Computed values

Al2As2In3P3 (space group Cm), (001) plane strained biaxially by +1.5%
functional: DFT (PBEsol)
unit-cell parameter a: 13.79 Å
lattice parameter b: 4.149 Å
cell length c: 10.02 Å
ρ: 4.323 g cm⁻³
average nearest-neighbor distance ⟨dNN⟩: 2.456 Å
shortest Al–neighbor distance in the first coordination shell: 2.381 Å

O3S3W2 (space group Cmm2), -0.5% strain applied along the [010] axis
functional: PBE+D3(BJ)
unit-cell parameter a: 7.164 Å
lattice parameter b: 9.037 Å
cell length c: 5.592 Å
ρ: 4.696 g cm⁻³
average nearest-neighbor distance ⟨dNN⟩: 1.985 Å
shortest W–neighbor distance in the first coordination shell: 1.710 Å

HgSSeZn (space group P3m1)
functional: DFT (PBEsol)
unit-cell parameter a: 4.044 Å
cell length c: 13.49 Å
ρ: 6.552 g cm⁻³
average nearest-neighbor distance ⟨dNN⟩: 2.447 Å
shortest Hg–neighbor distance in the first coordination shell: 2.511 Å
first-shell Hg bond distance (max.): 2.622 Å

Co6LiP4 (space group P-6m2), (11-20) plane strained biaxially by -1%
functional: DFT (PBE)
unit-cell parameter a: 6.498 Å
cell length c: 3.297 Å
ρ: 6.615 g cm⁻³
average nearest-neighbor distance ⟨dNN⟩: 2.245 Å
shortest Co–neighbor distance in the first coordination shell: 2.159 Å
first-shell Co bond distance (max.): 2.621 Å